DFT results

| formula | case | method | remark | result |
|---|---|---|---|---|
| additional F atom in a-Ti₄₇N₃₃O₂₀ | avg. over cells, w/o ZPE | RPBE on rescaled r²SCAN geometries | not checked against measurements; the glass itself settled at a saddle, which makes this unsure; a cell of the glass isn't fully settled; the settled glass's own saddles weren't calculated, which makes the barrier unsure; for H in metallic glasses such barriers are mostly above the measured ones; a learned potential made the glass | per-atom permeation barrier relative to gaseous F₂ -1.90 eV |
| an extra O atom in amorphous Ni60Nb40 | in one cell, at the highest saddle of the easiest endless path, with nearby atoms Ni 1.89, Nb 2.02, Nb 2.03, Ni 2.17, Nb 2.29, Nb 2.57 Å away, without zero-point energy | RPBE on rescaled r²SCAN geometries | not checked against measurements; an unconverged hop may be higher; for H in metallic glasses such barriers are mostly above the measured ones; a learned potential made the glass | energy barrier to permeation per permeating atom measured from gas-phase O₂ (S = 1) -1.46 eV |
| an extra O atom in amorphous Cu50Zr50 | in one cell, at the highest saddle of the easiest endless path, with nearby atoms Zr 1.98, Zr 2.03, Zr 2.05 Å away, without zero-point energy | RPBE on rescaled r²SCAN geometries | not checked against measurements; for H in metallic glasses such barriers are mostly above the measured ones; a learned potential made the glass | energy barrier to permeation per permeating atom measured from gas-phase O₂ (S = 1) -3.27 eV |
| additional S atom in a-TiSi | avg. over cells, w/o ZPE | r²SCAN | not checked against measurements; one hop may have a higher saddle; an unconverged hop may be higher; for H in metallic glasses such barriers are mostly above the measured ones; a learned potential made the glass | energy barrier to permeation per permeating atom measured from gas-phase S₂ (S = 1) 0.65 eV |
| additional Ar atom in a-Ti₃₇Al₂₇C₃₆ | avg. over cells, w/o ZPE | r²SCAN | not checked against measurements; a saddle's energy may be too low, if the glass itself settled; an unconverged hop may be higher; leaves out a cell with no converged saddle; for H in metallic glasses such barriers are mostly above the measured ones; a learned potential made the glass | permeation activation energy per atom relative to Ar gas 6.64 eV |
| additional C atom in a-Ta₇₅Si₂₅ | in one cell, at the highest saddle of the easiest endless path, with nearby atoms Ta 2.02, Ta 2.05, Ta 2.11, Ta 2.30, Ta 2.33 Å away, without zero-point energy | PBEsol on rescaled r²SCAN geometries | not checked against measurements; for H in metallic glasses such barriers are mostly above the measured ones; a learned potential made the glass | apparent activation energy of permeation per atom, diamond reference 0.71 eV |
| additional S atom in a-WSi₂ | in one cell, at the highest saddle of the easiest endless path, with nearby atoms Si 2.17, W 2.36, W 2.37, Si 2.45, W 2.78 Å away, without zero-point energy | PBEsol on rescaled r²SCAN geometries | not checked against measurements; for H in metallic glasses such barriers are mostly above the measured ones; a learned potential made the glass | energy barrier to permeation per permeating atom measured from gas-phase S₂ (S = 1) 2.29 eV |